Compound	Symmetry	System	Functional	Result
2H-NbS2	P63/mmc	Sr substituting for Nb, 1 in 8	r2SCAN+D3(BJ)	lattice constant a 3.432 Å; lattice constant c 11.80 Å; mean distance from the doped site to its 6 nearest neighbours 2.727 Å; change in volume per atom 4.692 %
Ge3Sn4	#1	-	r2SCAN	lattice constant a 4.376 Å; lattice constant b 7.597 Å; lattice constant c 13.11 Å